Computed values

inward diffusion of O at the Al/Ru-terminated RuAl(110) surface, the most weakly bound atom of an adsorbed layer of 5.3 O atoms/nm² (4 per cell), with the others left on the surface, from its most stable site on the surface to that up to 2.15 Å deep by RPBE on rescaled rev-vdW-DF2 geometries (remark: not checked against measurements) => overall barrier (without zero-point energy) 1.73 eV
H-terminated Si₀.₅Ge₀.₅(100)-(2×1) with one H per dimer atom, etch step (*Ge)2(*SiH)Ge• + Br2(g) → (*Ge)2(*SiH)GeBr + Br(g) (the dangling bond taking Br from Br2), simulation cell of 1.22 nm² by HSE06-D3(BJ)//r2SCAN+rVV10 (remark: this method missed its lab check on barriers; a higher saddle may lie on the way; its electronic state is in doubt; no saddle was found; one random arrangement of the alloy; other bonds change too; semilocal DFT tends to lower or remove radicals' barriers; the by-product is still bonded) => overall barrier (largest rise from any state to a later one, desorption included) 0.91 eV
β-ZrF4(-111), ligand transfer F* + HCOOH → HCOO* + HF, which hands HCOO to a top Zr atom (originally bonded to 6 F), 1.80 nm² cell by RPBE//r2SCAN+rVV10 (remark: r2SCAN+rVV10 missed its lab check on barriers; the barrier may be largely the molecule's release from another site; the product has a lower form; the saddle may be that of another motion) => overall barrier (largest rise from any state to a later one, desorption included) 1.10 eV
chlorinated α-Al₂O₃(0001) with 5.1 terminal Cl/nm² and 5.1 bridging OH/nm², reaction O-H* + SiH2(NEt2)2 → O-SiH2(NEt2)* + HNEt2 (first ligand exchange), A = 1.37 nm² per surface cell by RPBE//r2SCAN+rVV10 (remark: r2SCAN+rVV10 missed its lab check on barriers; the path ends above the lowest product, and the step's own rise may be far lower) => overall barrier (largest rise from any state to a later one, desorption included) 3.74 eV
fluorinated bixbyite In2O3(111), with 3.4 F per nm², ligand transfer F* + AlCl(CH3)2 → CH3* + AlFCl(CH3), which hands CH3 to a top In atom (originally bonded to 3 O and 3 F; already with 2 CH3 in place of as many F; already 2.7 Å from its original site), 1.78 nm² cell by r2SCAN+rVV10 (remark: this method missed its lab check on barriers; other bonds change too; the barrier may be largely the molecule's release from another site; the reagent may bind far more strongly at the surface's O) => overall barrier (largest rise from any state to a later one, desorption included) 2.47 eV
hydroxyl-terminated β-Ga₂O₃(010), 5.8 terminal OH and 5.8 bridging OH per nm², reaction O-H* + ZrCp(NMe2)3 → O-Zr(C5H5)(NMe2)2* + HNMe2 (first ligand exchange), A = 1.37 nm² per surface cell by ωB97M-V//r2SCAN+rVV10 (remark: r2SCAN+rVV10 missed its lab check on barriers; a barrierless path may exist; a lower path may exist; the path ends above the lowest product, and the step's own rise may be far lower) => overall barrier (largest rise from any state to a later one, desorption included) 0.31 eV
outward migration of carbon at the Rh(211) stepped surface, C areal density 1.4 nm⁻², from the energetically preferred site 2.15–4.3 Å below the surface to that in the top 2.15 Å by RPBE on rescaled rev-vdW-DF2 geometries (remark: the same calculation in rev-vdW-DF2 missed its lab check) => overall barrier (without zero-point energy) 1.49 eV
near-surface F out-diffusion in Nb(110), F areal density 1.6 nm⁻², from the energetically preferred site 2.15–4.3 Å below the surface to that in the top 2.15 Å by r2SCAN+rVV10 on rescaled rev-vdW-DF2 geometries (remark: not checked against measurements) => overall barrier (without zero-point energy) 0.83 eV
out-diffusion of B toward the Si/Ti-terminated C54 TiSi₂(131) surface, axis order a < b < c, 1.4 B·nm⁻², most stable subsurface site within the first 2.15 Å → most stable surface site by rev-vdW-DF2 (remark: not checked against measurements; the saddle leads to a state with a displaced host atom) => overall barrier (without zero-point energy) 0.70 eV, zero-point correction to the barrier -0.02 eV, rate prefactor (300 °C) 7.5e+12 s⁻¹
4H-SiC(0001) surface with each topmost Si atom terminated by one H atom, etch step (*C)3Si• + XeF2(g) → (*C)3SiF + XeF(g) (the dangling bond taking F from XeF2), simulation cell of 0.98 nm² by rev-vdW-DF2//r2SCAN+rVV10 (remark: r2SCAN+rVV10 missed its lab check on barriers; no saddle was found; on the hexagonally stacked one of this polytype's two terraces; semilocal DFT tends to lower or remove radicals' barriers) => overall barrier (largest rise from any state to a later one, desorption included) 0.13 eV
α-AlF₃(01-12) decorated with a single added AlF₃ unit, ligand transfer F* + GeCl4 → Cl* + GeFCl3, which hands Cl to the added Al atom (originally bonded to 5 F), surface area of 1.92 nm² per cell by RPBE//r2SCAN+rVV10 (remark: r2SCAN+rVV10 missed its lab check on barriers; a higher saddle may lie on the way; a lower path may exist; the barrier may be largely the molecule's release from another site; the product has a lower form) => overall barrier (largest rise from any state to a later one, desorption included) 1.16 eV
bulkward diffusion of O at ε-TaN(10-11) (N termination), 9.5 O/nm² adlayer (8/cell), weakest-bound atom, subsurface ≤ 2.15 Å deep → 2.15–4.3 Å deep, most stable site of each range, rest on the surface by rev-vdW-DF2 (remark: not checked against measurements; the layer reconstructs the surface, and other reconstructions may be lower; a whole plane shifted sideways, so it may depend on the slab's size; the saddle leads to a state with a displaced host atom) => overall barrier (without zero-point energy) 2.50 eV, zero-point correction to the barrier 0 eV, rate prefactor (300 °C) 5.9e+12 s⁻¹
Si(110), with one H on each top Si atom, etch step (*Si)(*SiH)2Si• + Cl2(g) → (*Si)(*SiH)2SiCl + Cl(g) (the dangling bond taking Cl from Cl2), 1.25 nm² cell by r2SCAN+rVV10 (remark: this method missed its lab check on barriers; no saddle was found; other bonds change too; semilocal DFT tends to lower or remove radicals' barriers; the barrier from the intact adsorbed state is unknown) => overall barrier (largest rise from any state to a later one, desorption included) 1.72 eV
inward diffusion of N at the stepped Ru(10-15) surface, the most weakly bound atom of an adsorbed layer of 9.9 N atoms/nm² (10 per cell), with the others left on the surface, from its most stable site up to 2.15 Å deep to that 2.15 to 4.3 Å deep by r2SCAN+rVV10 on rescaled rev-vdW-DF2 geometries (remark: not checked against measurements) => overall barrier (without zero-point energy) 2.11 eV
HfF₄(100), ligand transfer F* + AlCl(CH3)2 → Cl* + AlF(CH3)2, which hands Cl to a top Hf atom (originally bonded to 6 F), surface area of 1.52 nm² per cell by r2SCAN+rVV10 (remark: this method missed its lab check on barriers; a higher saddle may lie on the way; a lower path may exist; a more strongly bound state lies off this path) => overall barrier (largest rise from any state to a later one, desorption included) 1.87 eV
hydroxylated monoclinic HfO2(-111), with 2.3 terminal OH and 2.3 bridging OH per nm², reaction O-H* + SiMe3(OMe) → O-SiMe3* + MeOH (first ligand exchange), 1.31 nm² cell by HSE06-D3(BJ)//r2SCAN+rVV10 (remark: r2SCAN+rVV10 missed its lab check on barriers; the barrier may be largely the molecule's release from another site; the path ends above the lowest product, and the step's own rise may be far lower; the saddle covers only part of the step) => overall barrier (largest rise from any state to a later one, desorption included) 1.26 eV
inward diffusion of O at the Si/Ti-terminated TiSi(210) surface, axes b < c < a, 1.0 O atoms/nm², from its most stable site on the surface to that up to 2.15 Å deep by RPBE on rescaled rev-vdW-DF2 geometries (remark: not checked against measurements) => overall barrier (without zero-point energy) 2.07 eV
inward diffusion of O at the Mo/Si-terminated tetragonal MoSi2(110) surface, 1.9 O atoms/nm², from its most stable site on the surface to that up to 2.15 Å deep by BEEF-vdW on rescaled rev-vdW-DF2 geometries (remark: not checked against measurements) => overall barrier (without zero-point energy) 2.34 eV